Simulation summary

Q: What does HSE06 hybrid DFT give for Cl on O's site in amorphous InGaZnO4 (at an O site originally bonded to In at 2.06 Å, Zn at 2.16 Å, In at 2.21 Å, In at 2.24 Å) (remark: a learned potential made the glass; not checked against measurements; one site in one model; includes a lasting rearrangement of the glass)?
A: The Fermi level, counted upwards from the conduction band minimum, at which the ion takes two electrons and parts into a neutral O vacancy and a distant ion (charge +1) is 0.24 eV.